InGaZnO4 quenched into the amorphous state at 270 K ps⁻¹, H atom (of a hydroxyl; nearest O at 1.014 and 1.64 Å; its O has Ga at 1.92 Å (which has 4 O), Ga at 2.12 Å (5 O), Zn at 2.28 Å (5 O)) at interstitial H (charge -1; as a hydroxyl; nearest metals Ga at 2.5 Å, Ga at 2.6 Å, Zn at 2.6 Å, In at 2.7 Å and Ga at 2.8 Å)
functional: HSE06 on r2SCAN geometries
remark: such values missed their lab check, which had only other elements; a learned potential made the glass; it may ionize in a larger cell; metals trap two of the electrons, and in HSE06 such forms are almost never as stable as charge +1; includes a lasting rearrangement of the glass
C_Q (e²qQ/h) of ²H: 0.164 MHz
ηQ: 0.08